We ran DFT-r2SCAN on a (1 0 1̄)-oriented Bi₂O₁₂Sr₂Ti₃Zn surface in #5 and found that its γ_surf is 1.1 J/m².
We ran DFT-r2SCAN on a (3 2 1)-oriented CoGa₄Ru₃ surface in #229 and found that its γ_surf is 1.9 J/m².
We ran DFT-r2SCAN on a (0001)-oriented Al₅GePt₃ surface in #156 and found that its γ_surf is 1.0 J/m².
When a (1 0 2̄)-oriented F₃N surface in #2 is calculated with r2SCAN+rVV10, the γ_surf is 0.1 J/m².
When a (1 0 0)-oriented Cu₂Ge₂RbS₆Tl surface in #103 is calculated with DFT-r2SCAN, the γ_surf is 0.2 J/m².
When a (1 1 0)-oriented perovskite BaO₃Sn surface is calculated with DFT-r2SCAN, the γ_surf is 1.4 J/m².
We ran DFT-r2SCAN on a (1 0 1̄)-oriented Ga₃O₄ surface in #12 and found that its γ_surf is 0.8 J/m².
We ran r2SCAN+rVV10 on a (011̄3)-oriented Sb₅Te₄ surface in #164 and found that its γ_surf is 0.3 J/m².